Computed values

When an Au interstitial defect in wurtzite InN (space group P6₃mc) is calculated with r2SCAN, the QTAIM charge of the Au atom with the defect in the +1 charge state is 0.03 e.